{"formula": "polar orthorhombic Hf0.5Zr0.5O2(111) thin film (space group Pca2_1) with platinum (111) top and bottom electrodes shorted together", "case": "6 cation planes thick, ordered alloy, fcc Pt strained to fit the film, abrupt single-domain model, polarization counted from cubic fluorite, with 1/2 H added for each outermost cation at its top interface, polarized away from the top interface, at the interface that the polarization points toward", "xc": "r2SCAN+rVV10", "remark": "not checked against measurements", "areal density of contacts from the film's O to the electrode's Pt [per nm²]": 6.6, "shortest length of contacts from the film's O to the electrode's Pt [Å]": 2.06, "mean length of contacts from the film's O to the electrode's Pt [Å]": 2.13, "areal density of contacts from the film's Hf to the electrode's Pt [per nm²]": 13.3, "shortest length of contacts from the film's Hf to the electrode's Pt [Å]": 2.80, "mean length of contacts from the film's Hf to the electrode's Pt [Å]": 3.24}